At the r2SCAN meta-GGA level, monoclinic NbTe2 (+3% (010) biaxial strain) shows a density of states within about 0.2 eV of the Fermi level of 0.428 states/eV per atom, an energy relative to the unstrained cell of 9.500 meV/atom and a mean in-plane stress, positive in tension of 1.831 GPa.
At the MACE-MPA-0 (machine-learned potential) level, Mo6RhPd (#200) shows a bulk modulus of 261 GPa.
At the DFT-LDA level, NbRe2Se2Te4 (#156) shows a theoretical band gap of 0.00 eV.
At the DFT (PBEsol) level, TlVF8 (#38) (uniaxially strained by +2% along [001]) shows an energy relative to the unstrained cell of 0.281 meV/atom and a uniaxial stress, positive in tension of 0.548 GPa.